First-principles data

At the r2SCAN level, Sr4Ag2C6Se5 (space group P321) shows a volume per atom of 21.1 Å^3/atom.

According to r2SCAN+U, cubic Rb₂CaVF₆ (space group Fm-3m, #225) has a ρ_calc of 3.90 g/cm^3 and an energy above the convex hull of competing phases of -6 meV atom⁻¹.

According to r2SCAN, defect chalcopyrite HgGa₂Te₄ has a volume per atom of 32.7 Å^3/atom.

At the r2SCAN+U, with Eu²⁺ and U = 5 eV level, CaEuBe3O5 (space group P3) shows an energy gap Eg including the 4f states at the r2SCAN+U level of 1.56 eV.

At the PBE level, rhombohedral Hf₃Co₇B₂ (space group R-3m, #166) shows a ρ_calc of 11.29 g/cm^3, an energy above the convex hull of competing phases of -13 meV atom⁻¹, an E_coh per atom of 6.06 eV/atom and a density of states at the Fermi energy of 0.71 per eV per atom.

According to r2SCAN+rVV10, monoclinic TlAuS₂ (space group P2₁/c, #14) has a calculated band gap of 0.51 eV.

According to r2SCAN, L21 Ni₂MnGe has a magnetic moment per atom of 1.08 μB per atom.

At the r2SCAN level, cubic Ni₃Cu (space group Pm-3m, #221) shows a maximum local magnetic moment of 0.62 Bohr magnetons, a Js of 0.47 T and a Fermi-level spin polarization magnitude of 62 %.

According to an optimally tuned hybrid with spin-orbit coupling, monoclinic BiAuBr₆ (space group C2/c, #15) has a calculated band gap of 2.82 eV.

At the r2SCAN level, triclinic Mn₃O₅ (space group P-1, #2) shows a formation energy from the elements of -2.05 eV/atom.

At the r2SCAN level, orthorhombic CeBC (space group Cmcm, #63) shows a ρ_calc of 6.62 g/cm^3, an E_coh per atom of 6.40 eV/atom and a density of states at the Fermi energy of 0.56 per eV per atom.

At the PBE level, EuMoCN (space group R3m) shows a maximum local magnetic moment of 6.24 Bohr magnetons, a Js of 0.00 T, a Fermi-level spin polarization magnitude of 0.0 % and an energy change from FM to the most stable non-FM ordering of -6 meV per magnetic atom.

At the r2SCAN level, Ru2TiSb (space group I4/mmm) shows a modulus of rigidity of 100 GPa and a Young's modulus of elasticity of 261 GPa.

At the PBE level, Be4AlPS4 (space group Imm2) shows a formation energy from the elements of -0.92 eV/atom.

At the r2SCAN level, triclinic Cs₂Rh₂F₁₃ (space group P-1, #2) shows a magnetic moment per atom of 0.00 μB per atom.

At the PBE level, hexagonal NaNbSe₂ (space group P6₃/mmc, #194) shows a ρ_calc of 5.48 g/cm^3, an energy above the convex hull of competing phases of 13 meV atom⁻¹ and an E_coh per atom of 4.34 eV/atom.

At the PBE level, Pd4Ga (space group I4/m) shows a volume per atom of 15.1 Å^3/atom.

According to r2SCAN, rhombohedral LaCeAl₂O₆ (space group R32, #155) has an energy above the convex hull of competing phases of 0 meV atom⁻¹.

At the PBE level, rhombohedral Ni₅Al₃Si₂ (space group R-3m, #166) shows a modulus of rigidity of 57 GPa and a Young's modulus of elasticity of 154 GPa.

According to r2SCAN+rVV10, orthorhombic Rb₂AuSb (space group Cmcm, #63) has a ρ_calc of 5.56 g/cm^3, an energy above the convex hull of competing phases of -36 meV atom⁻¹ and an E_coh per atom of 2.64 eV/atom.

According to PBE, cubic Fe₂O (space group Pn-3m, #224) has a formation energy from the elements of -0.35 eV/atom.

At the PBE level, monoclinic Cs₅GdO₄ (space group Cm, #8) shows a magnetic moment per atom of 0.70 μB per atom.

According to an optimally tuned hybrid with spin-orbit coupling, monoclinic CdS₂O₇ (space group P2₁/c, #14) has a calculated band gap of 8.53 eV.

At the r2SCAN level, rhombohedral Pb₂MnHfO₆ (space group R3, #146) shows a volume per atom of 12.5 Å^3/atom.

According to r2SCAN, monoclinic PdCr₃O₈ (space group C2/m, #12) has a volume per atom of 12.2 Å^3/atom.

According to HSE06, rhombohedral LiLuTeSe (space group R3m, #160) has a calculated band gap of 1.81 eV.

At the HSE06 level, trigonal TlLaO₂ (space group P-3m1, #164) shows a calculated Eg (direct) of 2.89 eV.

According to HSE06, orthorhombic CsAgO (space group Cmcm, #63) has a calculated Eg (direct) of 2.76 eV.

At the HSE06 level, orthorhombic Na₅La₆O₆Br₁₃ (space group Cmm2, #35) shows a calculated band gap of 1.25 eV.

According to PBE, cubic YNi₂ (space group Fd-3m, #227) (spin polarization neglected) has a formation energy from the elements of -0.43 eV/atom.

According to r2SCAN+rVV10, monoclinic Rb₃(OH)₃·2H₂O (space group Pm, #6) has a volume per atom of 12.0 Å^3/atom.

According to r2SCAN+U, tetragonal AgCr₂OF₅ (space group P4/mbm, #127) has a volume per atom of 12.4 Å^3/atom.